DFT results

## Au2CaSr2 in P4/mbm, no. 127, neutral V_Sr defect, 40-atom cell
DFT (r2SCAN) results
mean outward shift of the defect site's first shell of neighbours: 0.138 Å
largest shift of a host atom: 0.306 Å

## VAgSrO4 in P21/m, no. 11, neutral Vac_Sr defect, 28-atom cell
DFT-PBEsol results
mean outward shift of the defect site's first shell of neighbours: 0.396 Å
largest shift of a host atom: 1.107 Å

## AlCuPtY3Mg3 in P3, no. 143, neutral V_Y defect, 27-atom cell
DFT (r2SCAN) results
mean outward shift of the defect site's first shell of neighbours: -0.098 Å
largest shift of a host atom: 0.456 Å

## AlCu2Ti in P2/m, no. 10, neutral Al_Ti defect, 36-atom cell
DFT (r2SCAN) results
mean outward shift of the defect site's first shell of neighbours: -0.019 Å
largest shift of a host atom: 0.090 Å

## Al5In2P4As3 in R3m, no. 160, neutral Al_As defect (site 3 of 3), 42-atom cell
DFT (r2SCAN) results
mean outward shift of the defect site's first shell of neighbours: 0.019 Å
largest shift of a host atom: 0.248 Å

## WCrN2 in Cm, no. 8, neutral Cr_N defect (site 1 of 2), 32-atom cell
DFT-PBEsol results
mean outward shift of the defect site's first shell of neighbours: 0.148 Å
largest shift of a host atom: 0.481 Å

## CdTlF2Cl in P4mm, no. 99, neutral V_Cd defect, 30-atom cell
r2SCAN+rVV10 results
mean outward shift of the defect site's first shell of neighbours: 0.136 Å
largest shift of a host atom: 1.148 Å

## Sn3HfS6Se2 in C2/m, no. 12, neutral V_S defect (next to 3 Sn), 24-atom cell
DFT (r2SCAN) results
mean outward shift of the defect site's first shell of neighbours: 0.060 Å
largest shift of a host atom: 0.761 Å

## PdFe2Nb in P4/mmm, no. 123, neutral Fe_Nb defect, 32-atom cell
DFT (r2SCAN) results
mean outward shift of the defect site's first shell of neighbours: -0.035 Å
largest shift of a host atom: 0.040 Å

## Al2GaN3 in C2/m, no. 12, neutral Ga_Al defect (site 2 of 2), 48-atom cell
hybrid DFT (HSE06) results
mean outward shift of the defect site's first shell of neighbours: 0.036 Å
largest shift of a host atom: 0.038 Å

## Mn6Ge2P in P-62m, no. 189, neutral Mn_Ge defect, 27-atom cell
DFT (r2SCAN) results
mean outward shift of the defect site's first shell of neighbours: 0.057 Å
largest shift of a host atom: 0.172 Å

## Al4TaSc in F-43m, no. 216, neutral Sc_Al defect, 24-atom cell
DFT (r2SCAN) results
mean outward shift of the defect site's first shell of neighbours: 0.036 Å
largest shift of a host atom: 0.044 Å

## Ni6FeMn in P4/mmm, no. 123, neutral V_Ni defect (next to 2 Fe, 2 Mn and 8 Ni), 32-atom cell
DFT-PBEsol results
mean outward shift of the defect site's first shell of neighbours: -0.024 Å
largest shift of a host atom: 0.082 Å

## ZnCdMgO3 in P-4m2, no. 115, neutral Zn_Mg defect, 48-atom cell
DFT (r2SCAN) results
mean outward shift of the defect site's first shell of neighbours: 0.009 Å
largest shift of a host atom: 0.015 Å

## AlCrF6 in P-31c, no. 163, neutral V_Cr defect, 48-atom cell
DFT (r2SCAN) results
mean outward shift of the defect site's first shell of neighbours: 0.189 Å
largest shift of a host atom: 0.240 Å

## SnPd6Ba2Sb in C2/m, no. 12, neutral V_Pd defect (site 1 of 2), 30-atom cell
DFT (r2SCAN) results
mean outward shift of the defect site's first shell of neighbours: -0.020 Å
largest shift of a host atom: 0.117 Å

## Rh7Mo in Fm-3m, no. 225, neutral Mo_Rh defect (next to 2 Mo and 10 Rh), 32-atom cell
DFT (r2SCAN) results
mean outward shift of the defect site's first shell of neighbours: -0.005 Å
largest shift of a host atom: 0.019 Å

## Ba2Sc2Sb2P in I4/mmm, neutral P-on-Sb antisite, 35-atom cell
DFT (r2SCAN) results
mean outward shift of the defect site's first shell of neighbours: -0.242 Å
largest shift of a host atom: 0.243 Å

## Sn2Pt3S2Se8 in P3m1, neutral Sn-on-Se antisite (site 1 of 8), 45-atom cell
r2SCAN+D3(BJ) results
mean outward shift of the defect site's first shell of neighbours: 0.076 Å
largest shift of a host atom: 0.790 Å

## Al4Ni2CoTi in P4/mmm, no. 123, neutral V_Al defect, 32-atom cell
DFT (r2SCAN) results
mean outward shift of the defect site's first shell of neighbours: -0.066 Å
largest shift of a host atom: 0.439 Å

## Al6Cu2AgNi in Cm, no. 8, neutral V_Al defect (site 4 of 6), 30-atom cell
DFT (r2SCAN) results
mean outward shift of the defect site's first shell of neighbours: -0.033 Å
largest shift of a host atom: 0.100 Å

## Zn3Hg4CdTe8 in Cmm2, no. 35, neutral Zn_Hg defect (site 1 of 3), 32-atom cell
DFT (r2SCAN) results
mean outward shift of the defect site's first shell of neighbours: -0.144 Å
largest shift of a host atom: 0.153 Å

## RuNiAl12 in Amm2, neutral Al vacancy (next to 10 Al and 1 Ni), 42-atom cell
DFT (r2SCAN) results
mean outward shift of the defect site's first shell of neighbours: -0.112 Å
largest shift of a host atom: 0.347 Å

## GaIn6PAs6 in P1, no. 1, neutral V_In defect (site 4 of 6), 42-atom cell
DFT (r2SCAN) results
mean outward shift of the defect site's first shell of neighbours: -0.219 Å
largest shift of a host atom: 0.329 Å

## SrMg3Ag2 in P6/mmm, neutral Ag vacancy, 36-atom cell
DFT (r2SCAN) results
mean outward shift of the defect site's first shell of neighbours: -0.015 Å
largest shift of a host atom: 0.050 Å

## Al4Pt3IrY2 in P-4m2, no. 115, neutral V_Al defect (site 2 of 3), 40-atom cell
DFT (r2SCAN) results
mean outward shift of the defect site's first shell of neighbours: -0.038 Å
largest shift of a host atom: 0.038 Å

## Ba4Ni in Fdd2, neutral Ni vacancy, 30-atom cell
DFT (r2SCAN) results
mean outward shift of the defect site's first shell of neighbours: 0.142 Å
largest shift of a host atom: 0.185 Å

## Hg3Cd5Se6Te2 in P1, no. 1, neutral V_Cd defect (site 4 of 5), 32-atom cell
DFT (r2SCAN) results
mean outward shift of the defect site's first shell of neighbours: -0.228 Å
largest shift of a host atom: 0.324 Å

## Ga3ZnPt4La2 in P-4m2, no. 115, neutral La_Ga defect (5-fold site), 30-atom cell
DFT (r2SCAN) results
mean outward shift of the defect site's first shell of neighbours: 0.219 Å
largest shift of a host atom: 0.374 Å

## Ga2HgSe3Te in P1, no. 1, neutral Se_Hg defect, 35-atom cell
hybrid DFT (HSE06) results
mean outward shift of the defect site's first shell of neighbours: 0.060 Å
largest shift of a host atom: 0.230 Å

## Mo3W in P4/mmm, no. 123, neutral W_Mo defect (next to 8 Mo), 32-atom cell
DFT (r2SCAN) results
mean outward shift of the defect site's first shell of neighbours: 0.002 Å
largest shift of a host atom: 0.002 Å

## AlTa2Zr2C3 in P3m1, no. 156, neutral V_Al defect (next to 6 Al and 6 Zr), 48-atom cell
DFT (r2SCAN) results
mean outward shift of the defect site's first shell of neighbours: -0.008 Å
largest shift of a host atom: 0.038 Å